{"formula": "zinc-blende Ge0.5Si0.5", "case": "(111) surface plane, Ge-terminated, with Si beneath, from the bulk band edges", "xc": "r2SCAN", "IP [eV]": 5.02}
{"formula": "B1 yttrium nitride", "case": "(110) surface plane, YN-terminated, with YN beneath, from the bulk band edges", "xc": "HSE06", "IP [eV]": 3.55}
{"formula": "rhombohedral zinc germanate", "case": "(10-11) surface plane, O-terminated, with Zn, Ge, O, Zn (out of ZnO) and 2 O beneath, from the bulk band edges", "xc": "r2SCAN", "IP [eV]": 7.74}
{"formula": "GaP3O9", "sg": "P21/c", "case": "(010) surface, ending in O over PO, from the bulk band edges", "xc": "HSE06", "IP [eV]": 10.69}
{"formula": "monoclinic SrAg2GeF8", "sg": "P2/m", "case": "(001) surface plane, F-terminated, with 2 Ag beneath, from the bulk band edges", "xc": "HSE06", "IP [eV]": 6.17}
{"formula": "C26H20N4O18Tb2", "sg": "P-1", "case": "(10-1) surface, ending in H (out of CH) over 2 H (out of CH2O), O, half a plane of C2H2O2, CO (out of CH2O), C (out of CH) and C2H, from the bulk band edges", "xc": "HSE06", "remark": "4f levels left out", "IP [eV]": 7.45}
{"formula": "orthorhombic Sr2ZnHfS5", "sg": "Cmc21", "case": "(100) surface plane, Sr2ZnHfS5-terminated, with Sr2ZnHfS5 beneath, from the bulk band edges", "xc": "HSE06", "IP [eV]": 5.62}
{"formula": "triclinic AgTa2F12", "sg": "P-1", "case": "(101) surface plane, terminated by 2 F, with F beneath, from the bulk band edges", "xc": "HSE06", "IP [eV]": 10.72}
{"formula": "luzonite-type In0.25Ga0.75P", "case": "(210) surface plane, P-terminated, with InGa beneath, from the bulk band edges", "xc": "r2SCAN", "IP [eV]": 5.00}
{"formula": "tetragonal Ga2GeS", "sg": "I-42d", "case": "(101) surface plane, terminated by half a layer of Ga, with S, Ga and S beneath, from the bulk band edges", "xc": "r2SCAN", "IP [eV]": 4.99}
{"formula": "tetragonal ordered Mg0.5Zn0.5SnAs2", "sg": "I-4", "case": "(101) surface plane, terminated by half a layer of As, with Mg beneath, from the bulk band edges", "xc": "HSE06", "IP [eV]": 4.69}
{"formula": "hexagonal La3AgSiS7", "sg": "P63", "case": "(10-11) surface plane, S-terminated, with half a layer of S, Ag, La (out of LaS) and La2S2 beneath, from the bulk band edges", "xc": "HSE06", "IP [eV]": 6.16}
{"formula": "InGa3As4", "sg": "P-43m", "case": "(210) surface, ending in half a plane of Ga over As, Ga (out of InGa) and As, from the bulk band edges", "xc": "HSE06", "IP [eV]": 4.99}
{"formula": "half-Heusler ScPdSb", "case": "(100) surface plane, Pd-terminated, with ScSb beneath, from the bulk band edges", "xc": "HSE06", "IP [eV]": 3.68}
{"formula": "Mg3SbN", "sg": "Pm-3m", "case": "(100) surface, ending in half a plane of MgSb over Mg2N, from the bulk band edges", "xc": "HSE06", "IP [eV]": 4.83}
{"formula": "Ca4P2O", "sg": "I4/mmm", "case": "(001) surface, ending in Ca over P, from the bulk band edges", "xc": "HSE06", "IP [eV]": 3.88}